Simulation summary

We ran one-shot HSE06 on r2SCAN+rVV10 orbitals and geometries on a free-standing (100) slab of polar orthorhombic (Pca21) Hf0.5Zr0.5O2 with 6 cation layers (polar axis c, Hf and Zr in alternate planes, 1×2 cell, bare, doped with 1 Ba for Hf and 1 O vacancy per 51 Å² cell, dopants in the outermost cation layer at the face with the lower vacuum level before doping) (remark: not checked against measurements) and found that its ΔE_sol per Ba, B1 BaO → m-HfO2 is -1.191 eV per Ba.
We ran PBEsol on r2SCAN+rVV10 geometries on an unsupported (101) nanosheet comprising 6 cationic layers of t-ZrO2 (P42/nmc) (indexed on a 3.6 × 3.6 × 5.2 Å cell, bare, doped with 1 Ba for Zr and 1 O vacancy per 45 Å² cell, dopants in the outermost cation layer) (remark: not checked against measurements) and found that its ΔE_sol per Ba, B1 BaO → m-ZrO2 is -1.838 eV per Ba and its doping-induced shift of the dopant-side vacuum level relative to the far-side vacuum level is -1.21 eV.